Calculated properties

PBEsol ΔSCF on r2SCAN+rVV10 geometries gives a C atom (in C5H5F3O2; bonded to 3 H and C) of reacted trifluoroacetylacetone (enol) (turned into C6H8F3O2 (with CH3 from the slab, on Si)) on trimethylsilylated α-cristobalite SiO₂(101) (2.4 OSiMe3/nm², 2.4 OH/nm²) (coverage 0.61 per nm²) (remark: its lab check passed, but had no case like this; one of several forms of this termination; other products may be lower) a core-level C 1s binding energy (from the vacuum level of the adsorbate-free surface, calibrated to one measured line) of 290.11 eV. r2SCAN ΔSCF on r2SCAN+rVV10 geometries gives a C atom (in C8H21N3Ta; bonded to N and 3 C) of the adsorbed product of the step N-Ta(NtBu)(NEt2)2* + NH3 → N-Ta(NtBu)(NH2)(NEt2)* + HNEt2 (earlier: Ta(NtBu)(NEt2)3 binds at N-H and loses NEt2 as HNEt2) on (0001) surface of β-Si₃N₄ with NH₂ and NH coverages of 6.0 and 6.0 nm⁻² (coverage 0.67 per nm²) (remark: its lab check passed, but had no case like this; the product may have lower forms) a core-level C 1s binding energy (from the vacuum level of the adsorbate-free surface, calibrated to one measured line) of 290.16 eV.